[DFT-PBEsol] Ta4NbVN6 (space group P-6): average volume per atom = 10.9 Å³ per atom
[DFT-HSE06] YTlSe2 (space group P6_3/mmc), -2% biaxial strain in the (0001) plane: theoretical lowest direct band-gap energy E_dir = 3.092 eV
[PET-OMat-S (machine-learned potential)] Ti4MoIr3 (space group I4/mmm): lowest ω_opt(Γ) (< 0 if imaginary) = 106.6 1/cm
[revTPSS] HfRhPt (space group P6_3/mmc): average volume per atom = 16.0 Å³ per atom